crystal	space group	system	theory	remark	result
V15SiAl8C8	P3m1	-	GGA-PBEsol	-	average DOS within approximately ±0.4 eV of the Fermi level 0.533 states/eV per atom
CuCr5Se8	I-4m2	neutral selenium monovacancy (V_Se) (next to 3 Cr and 1 Cu), 28-atom cell	r²SCAN	-	average DOS within approximately ±0.4 eV of the Fermi level 0.273 states/eV per atom; spin polarisation in the vicinity of the Fermi level 95.64 %; cell spin magnetic moment 32 μ_B; highest spin moment of any atom 3.482 μ_B
Co2Al3	P-3m1	-	revTPSS	-	average DOS within approximately ±0.4 eV of the Fermi level 0.737 states/eV per atom
HoNi4Au	F-43m	Fe substituting for Ni, 25% Fe	HSE06	doubtful: the cells may be in different spin or electronic states, so their differences needn't come from the stated change	average DOS within approximately ±0.4 eV of the Fermi level 0.391 states/eV per atom; spin polarisation in the vicinity of the Fermi level -25.69 %; cell spin magnetic moment 8.279 μ_B; highest spin moment of any atom 3.840 μ_B